Crystal & Symmetry & Functional & Result \\
\hline
C17H13FN2OS & P-1 & r2SCAN+rVV10 & formation energy -0.12 eV/atom \\
K2TcBr6 & Fm-3m & r2SCAN+rVV10 & formation energy -1.27 eV/atom \\
SrCa3U2N6 & C2/m & DFT-r2SCAN & net magnetic moment 0.00 μB/atom \\
SrMg4Sn3 & P4/mmm & DFT-r2SCAN & bulk modulus 44 GPa \\
RaFeBr4 & I4_122 & r2SCAN+U+rVV10 shifted to the HSE06 gap & onset of direct absorption at 1 per μm 3.89 eV; theoretical onset above band gap 0.36 eV; onset of direct absorption at 10 per μm 4.83 eV; direct absorption at 589 nm 0.00 per μm; efficiency of an ideal solar cell 0.5 μm thick by direct absorption 0.2 % \\
ScMg16Al12 & I-43m & DFT-r2SCAN & electrons per atom (filled shells, Sc 3d) 2.0; band centre from the Fermi level (filled shells, Sc 3d) -1.83 eV; electrons per atom (filled shells, Al 3p) 3.0; band centre from the Fermi level (filled shells, Al 3p) -3.28 eV \\
Sc2Hf2Zr5 & C2/m & DFT-r2SCAN & elastic constant (C11) 144 GPa; elastic constant (C12) 58.7 GPa; elastic constant (C13) 46.5 GPa; elastic constant (C22) 144 GPa; elastic constant (C23) 48.3 GPa; elastic constant (C33) 144 GPa \\
Tc(CO)3(OH)·H2O & I-4 & r2SCAN+rVV10 & electrons per atom (filled shells, O 2p) 4.7; band centre from the valence band top (filled shells, O 2p) -5.08 eV \\